sodium lanthanum indium iodide NaLaIn₂I₆ (space group R3); HSE06; calculated band gap 3.4 eV
sodium nitride NaN₃ (space group R3̄m), started as R-3m; optPBE-vdW; volume 15 Å³/atom
Mg₆IrRh₂Cu₃ intermetallic (space group C2/m), at 6 GPa; PBEsol (remark: without LO-TO splitting); top optical phonon 366 cm-1
CaSc2SnO6 (space group R3); r2SCAN+D3(BJ) (remark: without LO-TO splitting); top optical phonon 666 cm-1
cesium silver zirconium sulfide Cs₂Ag₂ZrS₄ (space group C222); PBEsol; transverse speed of sound in a polycrystal 1.833 km/s; elastic Debye temperature 200.0 K
SrPdCd₄ intermetallic (space group P6̄m2); PBEsol; bulk modulus 64 GPa
ScPd₂Au intermetallic (space group P4/mmm); PBEsol; bulk modulus 169 GPa
Al₄P₂AsSb (space group I4̄2m); GFN1-xTB (tight binding); lowest optical phonon at the zone centre (negative if imaginary) 62.86 cm⁻¹
HfZr2Pt3Sn3 (space group Amm2), on the lattice of HfZr2Pt3Zn3; PET-OMAD-S (machine-learned potential) (remark: without LO-TO splitting); top optical phonon 257 cm-1
BaMoAsO6 (space group P312); LAK; largest spin moment on one atom 0.838 μB
Ba₂Ga₂TaNbO₁₀ (space group P1̄), -1.2% biaxial strain in the (001) plane; DD-r2SCANH+SOC; calculated band gap 5.7 eV
vanadium tantalum hafnium carbide VTa₄HfC₆ (space group P3̄m1); PBEsol; elastic constant C33 563.8 GPa; elastic constant C44 257.8 GPa; Poisson's ratio (Hill average) 0.217; longitudinal speed of sound in a polycrystal 6.855 km/s; transverse speed of sound in a polycrystal 4.119 km/s; elastic Debye temperature 613.9 K
MoFe8 (space group I4/mmm), on the lattice of MoCr8; r2SCAN (remark: doubtful); net moment 2.0 μB/atom
Sr₃PBr₃ (space group Pm3̄m); PET-OMAD-S+D3(BJ) (machine-learned potential); volume 32 Å³/atom
lithium vanadium sulfide LiVS₃ (space group P1); PBEsol+DMFT; largest lasting moment of a d shell in the paramagnet 0.030 μB; largest instantaneous moment of a d shell 1.706 μB
MgCdSeTe (space group R3m); DD-r2SCANH; calculated smallest direct gap 2.377 eV
NaHS (space group I4/m), -2.4% biaxial strain in the (001) plane; PBE0; calculated band gap 4.7 eV
cubic SrF₂ (space group Fm3̄m); PET-OMAD-S (machine-learned potential); shear modulus (Hill average) 35.47 GPa; Young's modulus (Hill average) 91.75 GPa; elastic constant C11 127.7 GPa; elastic constant C12 47.17 GPa; elastic constant C44 32.60 GPa; Poisson's ratio (Hill average) 0.293; vs observed: shear modulus = 34.5 GPa, Young's modulus = 85 GPa (single crystal), C11 = 124 GPa (single crystal), C12 = 43.05 GPa (fluorite, single crystal, 300 K, ultrasonic), C44 = 32.91 GPa (fluorite, single crystal, 77 K, ultrasonic), Poisson's ratio = 0.29 (cubic, polycrystal, 293 K)
Li₂ScTlS₂Se₂ (space group P1), -0.75% uniaxial strain along [010]; HSE06; volume 25 Å³/atom
ordered CdSe₀.₅Te₀.₅ (space group P4̄m2), -2.25% uniaxial strain along [001]; r2SCAN; lattice constant a 4.539 Å; lattice constant c 6.184 Å; density 5.623 g/cm³; mean distance to the nearest neighbour 2.716 Å; shortest distance from Te to its first shell of neighbours 2.811 Å; longest distance from Te to its first shell of neighbours 2.811 Å
ZrTi3Cu4 (space group P4mm); r2SCAN; density 6.799 g/cm³; mean distance to the nearest neighbour 2.606 Å; lattice constant a 4.454 Å; lattice constant c 6.020 Å; mean distance from the Cu site to its 14 nearest neighbours 2.824 Å
Ba₂Ir₂CoRhB₄ (space group C222); PBEsol; density of states within about 0.2 eV of the Fermi level 0.275 states/eV per atom
indium gallium aluminum phosphide InGaAlP₃ (space group P3m1); TASK; mean electron mass 0.19 m_e
SrCaN4 (space group C2), +2% uniaxial strain along [010]; WC; density of states within about 0.2 eV of the Fermi level 0.446 states/eV per atom; energy relative to the unstrained cell 0.910 meV/atom; uniaxial stress, positive in tension 1.034 GPa
SrCu2Ge (space group R-3m); PBEsol; phonon-limited resistivity at 300 K 20 μΩ cm
niobium silicide NbSi₂ (space group Cmcm); MACE-MPA-0 (machine-learned potential); lowest optical phonon at the zone centre (negative if imaginary) 79.70 cm⁻¹
Lu2PbI2 (space group R-3m); rVV10; density of states within about 0.2 eV of the Fermi level 0.142 states/eV per atom; shear modulus (Hill average) 14.41 GPa; Young's modulus (Hill average) 36.59 GPa; elastic constant C11 56.65 GPa; elastic constant C12 18.23 GPa; elastic constant C13 14.51 GPa
InGaBP₃ (space group P6₃mc), -2% biaxial strain in the (0001) plane; PBEsol; energy relative to the unstrained cell 7.983 meV/atom; mean in-plane stress, positive in tension -3.496 GPa
Nb₁₁Cu intermetallic (space group Immm); HSE06; density of states within about 0.4 eV of the Fermi level 0.855 states/eV per atom
TiTaPdAl₃ intermetallic (space group Amm2); r2SCAN; density of states within about 0.2 eV of the Fermi level 0.418 states/eV per atom; Drude plasma energy (mean over directions) 3.553 eV; resistivity times mean free path, ρλ (mean over directions) 18.30 10⁻¹⁶ Ω m²
scandium tin selenide Sc₂SnSe (space group R3̄m), on the lattice of Sc2GeSe; LDA; calculated band gap 0.0 eV
LiGaO2 (space group R-3m); HSE06; calculated smallest direct gap 4.595 eV; vs observed: LiGaO2 (orthorhombic, Pna21): band gap = 5.6 eV